Calculated properties

crystal, space group, case, method, remark, result
Ru(0001) (clean), -, "band of the umbrella of CH3 bonded to Ru and Si (2 modes per cell) at the reacting site before the step SiMe3* → SiMe2* + Me* (earlier: SiMe3(NMe2) dissociates at its bond to NMe2), 1.0 nm² cell", r2SCAN+rVV10, not checked against measurements, out-of-plane IR intensity per cell 1.8 km/mol
polar orthorhombic (Pca21) Hf0.25Zr0.75O2 with Ti on 6.25% of the cation sites, -, "stress-free, one quasi-random Zr23Hf7Ti2O64 cell, uniform polarization reversal with the polar and spacer layers swapping roles", HSE06 on r2SCAN+rVV10 geometries, another path to the same state is lower, calculated band gap (at the transition state) 5.18 eV
Q³ α-cristobalite SiO₂(101) surface (4.9 SiOH nm⁻²), -, "band of the Si-O stretch of OH bonded to Mg and Si (one mode per cell) at the reacting site after the step Mg-O-H* + Hf(NMe2)4 → Mg-O-Hf(NMe2)3* + HNMe2 (earlier: MgCp2 binds at O-H and loses Cp as CpH, then H2O replaces the grafted group's Cp with OH, releasing CpH), 1.6 nm² cell", r2SCAN+rVV10, not checked against measurements; the product may have lower forms, out-of-plane IR intensity per cell 64 km/mol
"IM3 of Si–Ge bond cleavage by F⁻(aq), SiF₃–Ge(GeH₃)₃ model cluster of SiGe", -, "3 further explicit waters, etchant at 1 mol/L, associative path; at this point: with the bond broken and a new group on the center", B3LYP-D4/C-PCM, -, Si-Ge bond distance (bond to the leaving group) 5.109 Å; length of the new Si-O bond 1.709 Å; ∠(new ligand–central atom–leaving group) 42 degrees
"freestanding HfO₂ membrane with (100) faces and 6 cation layers, derived from the polar oIII polymorph (Pca2_1)", -, "polar axis c, 1×2 cell, bare, doped with 1 Zr for Hf per 51 Å² cell, dopants in the outermost cation layer", LDA on r2SCAN+rVV10 geometries, not checked against measurements, solution energy (taking up monoclinic ZrO2 and giving off monoclinic HfO2) -0.121 eV per Zr; change in vacuum-level discontinuity on dopant incorporation (surface near the dopants minus remote surface) -0.05 eV
amorphous InGaZnO_x (In/Ga/Zn molar ratio 1/2/1), -, "Ga atom (bonded to 4 O; 3.98 Å from the defect) at interstitial H (charge -1; as H on metal; nearest metals Ga at 1.7 Å, In at 2.1 Å, Zn at 3.5 Å, Ga at 3.6 Å and Ga at 3.8 Å)", DFT (r2SCAN), such values missed their lab check; a learned potential made the glass; usually not the lowest form at this charge; includes a lasting rearrangement of the glass, ⁷¹Ga quadrupole coupling constant (C_Q) -18.1 MHz; EFG tensor asymmetry 0.87
In-Zn-O in the amorphous phase (In:Zn at. ratio 1:5), -, "O atom (bonded to 1 In and 3 Zn; 3.80 Å from the defect) at an O vacancy (charge 0; the missing O was bonded to 2 In and 2 Zn; nearest metals In at 1.7 Å, Zn at 1.9 Å, Zn at 2.1 Å, In at 2.9 Å and Zn at 3.2 Å)", LAK on r2SCAN geometries, such values missed their lab check; a learned potential made the glass; it may ionize in a larger cell, ¹⁷O quadrupole coupling constant (C_Q) 2.48 MHz
clean InAs(110), -, "etch step *InCl + HCl(g) → *InCl-Cl + H (on 1 As), where Cl is shared with In (HCl splitting its H-Cl bond; once the site has reacted with 1 HCl), 1.57 nm² cell", transition-state theory on HSE06-D3(BJ)//r2SCAN+rVV10, not checked against measurements; a barrierless path may exist; the molecule first splits at other atoms, "decadic logarithm of the barrier-crossing frequency per vacant site in s⁻¹ from the gas at 1 Torr and 600 °C 4.2; log10(k/s⁻¹) at 25 °C, from an intermediate -1.7; log10(k/s⁻¹) at 250 °C, from an intermediate 4.3; log10(k/s⁻¹) at 600 °C, from an intermediate 7.5"
ScAl, Pm-3m, "freestanding 0.51 nm thick membrane with (100) surface orientation, made, 3 atomic layers, both faces Al-terminated", DFT (r2SCAN), this method missed its lab check on elements' work functions, Φ 4.10 eV
periclase (MgO), -, "Mg-vacancy-assisted migration of Mg-site Li, path: the lowest for long-range travel, charge -3", DFT (r2SCAN), the pair may not be bound; a rival form or path lies close; not checked against measurements, "lowest eigenvalue of the saddle-point elastic dipole tensor relative to the orientation-averaged ground state (positive for lattice expansion) -0.4 eV; intermediate principal component of the activation elastic dipole, saddle point minus orientation-averaged ground state (positive if it expands the crystal) 4.5 eV; maximum eigenvalue of the elastic dipole difference P_saddle − ⟨Pgs⟩, with ⟨ ⟩ the average over orientations (positive = expansive) 13.6 eV"
amorphous InGaZnO₄ surface with 6.9 OH groups per nm², -, "band of the bend of OH bonded to Si (one mode per cell) at the reacting site after the step O-SiH3* + H2O → O-SiH2(OH)* + H2 (earlier: SiH3(NiPr2) binds at O-H and loses NiPr2 as HNiPr2), 1.2 nm² cell", DFT-PBEsol, "not checked against measurements; one small patch, and a learned potential made the glass; the product may have lower forms; rough, from few k-points", IR intensity per cell summed over both in-plane directions 110 km/mol
gas-phase oxidative addition RhCp + HBr → RhHCpBr, -, -, ωB97X-D3(BJ), -, "distance in the product between the formerly bonded Br and H atoms 2.75 Å; residual Br···H Mayer bond order in the product after cleavage of that bond 0.03; product Rh-Br bond length (bond formed by the reaction) 2.37 Å; Rh-Br Mayer BO (bond formed, product) 0.89; product Rh-H bond length (bond formed by the reaction) 1.55 Å; Rh-H Mayer BO (bond formed, product) 0.90"
amorphous Ga-Zn oxide (Ga:Zn = 1:5), -, "O atom (bonded to 4 Zn at 1.95 to 2.03 Å), defect-free, quenched sample 5", r2SCAN with semicore states, "such values missed their lab check; a learned potential made the glass; the sign means little, as η is near 1", ¹⁷O quadrupole coupling constant (C_Q) 1.70 MHz
pristine (111) facet of bixbyite-phase In₂O₃, -, "etch step *OH + *OH → *O + H2O(g) (H2O forming from OH and a neighbouring OH; once the site has reacted with 2 HCl), 1.78 nm² cell", r2SCAN+rVV10, charges from the smooth valence density, transition-state Bader charge q of the reacting hydrogen atom 0.65 e
single Al adatom at a close-packed step on the Nb(110) surface, -, -, transition-state theory on r2SCAN+rVV10 with PBEsol's prefactor, this method missed its lab check on barriers; the slab's magnetism may be an artefact, "hopping rate per path along the step edge, at its foot, at 25 °C 450000 s⁻¹; hopping rate per path along the step edge, at its foot, at 100 °C 1.1e+07 s⁻¹; hopping rate per path along the step edge, at its foot, at 250 °C 4.6e+08 s⁻¹; hopping rate per path along the step edge, at its foot, at 400 °C 3.5e+09 s⁻¹"
cubic Y2O3, Ia-3, "Sc on Y's site, charge +1, spin 1/2, on the Y site with 6 O at a mean 2.28 Å, about C1 symmetry, nucleus: O with 4 Y at 2.22 to 2.40 Å, 2.88 Å from the atom with the most spin", r2SCAN on HSE06 geometries, -, quadrupolar coupling constant χ of oxygen-17 -2.08 MHz; atomic spin population (Voronoi partitioning) 0.118 electrons
the reaction CO* → C* + O* on Al-terminated RuAl(100) precovered with 11.2 CO per nm², -, 1.07 nm² cell, harmonic transition-state theory on r2SCAN+rVV10//rev-vdW-DF2, the same calculation in rev-vdW-DF2 missed its lab check on clean surfaces' barriers; the surface itself rearranges, log10 k_fwd (s⁻¹) at 200 °C -11.1; log10 k_fwd (s⁻¹) at 300 °C -7.6; log10 k_fwd (s⁻¹) at 400 °C -5.2; decadic logarithm of the reactive sticking coefficient at 300 °C in the absence of blocking by the layer -20.4
tetragonal-phase Hf₀.₅Zr₀.₅O₂ with space group P42/nmc, -, "clamped to the polar phase's (011) plane at -1% biaxial strain, in its own lowest orientation, one quasi-random Hf16Zr16O64 cell", HSE06 on r2SCAN+rVV10 geometries, not checked against measurements, "highest occupied level relative to that of the polar Pca2_1 film, aligned at the anions -0.16 eV; ΔEC relative to the polar Pca21 film (aligned at the anions) 0.04 eV"
P-4m2 phase of Si₃Ge with tellurium substituted for 3.12% of its germanium atoms (3.8×10²⁰ dopants per cm³), -, "ordered alloy, periodic array of neutral dopants, at the undoped r2SCAN lattice, no spin-orbit coupling", DFT (r2SCAN), not checked against measurements, "shift of the valence band maximum on doping, referenced to the host atomic cores -0.041 eV; Bloch character retained by the valence band edge 98 %; Te contribution to the valence band maximum 1.1 %; dopant-induced CB edge shift (host-core reference) -0.244 eV; fraction of spectral weight preserved at the conduction band edge 72 %; projection of the CBM state onto Te 10 %"
Ga-Zn-O in the amorphous phase (Ga:Zn at. ratio 1:1), -, "O atom (bonded to 2 Ga and 1 Zn; 3.13 Å from the defect) at interstitial H (charge +1; as a hydroxyl; nearest metals Ga at 2.4 Å, Zn at 2.6 Å, Ga at 2.7 Å, Zn at 2.9 Å and Ga at 3.1 Å)", LAK on r2SCAN geometries, such values missed their lab check; a learned potential made the glass, ¹⁷O quadrupole coupling constant (C_Q) 4.56 MHz
wurtzite ZnO, P6₃mc, "C-for-O substitution, net spin 0 μB at charge +6 and 1 μB at charge +5, in a metastable form at charge +6", DD-r2SCAN, one charge is never the lowest (negative U); an unsure charge correction; one vibration describes it poorly; such values missed their lab check, "HR factor, q = +6, starting at the q = +5 geometry 88; ħΩ (charge +6, +6/+5 configuration coordinate) 17 meV; ħΩ (charge +5, +6/+5 configuration coordinate) 15 meV"
amorphous Ta₂O₅ with a surface OH density of 4.7 nm⁻², -, "surface Ta atom (bonded to 6 O; 3.8 Å below the adsorbate-free surface's top heavy atom) beside the adsorbed product of the step O-H* + O-Ta(NtBu)(NEt2)2* → (O)2Ta(NtBu)(NEt2)* + HNEt2 (earlier: Ta(NtBu)(NEt2)3 binds at O-H and loses NEt2 as HNEt2), coverage 0.79 per nm²", HSE06 ΔSCF on r2SCAN+rVV10 geometries, "its lab check passed, but had no case like this; one small patch, and a learned potential made the glass; the surface is metastable, as it has a lower form; the product may have lower forms; less sure for a transition metal in a compound", Ta 4f7/2 core-level shift with respect to the substrate line -0.08 eV
gaseous GaH2(SiMe3), -, name: dihydrido(trimethylsilyl)gallium, binary-encounter-Bethe (BEB) theory on G0W0 levels//ωB97X-D3(BJ), not checked against measurements, electron energy at the ionization cross section maximum 68 eV
NiSi, Pnma, "Ga-O pair (Ga on Si's site and O off-centre on a vacant Ni site), MnP type structure, 96-site supercell", DFT (r2SCAN), -, Ga–O separation in the most stable configuration found 2.95 Å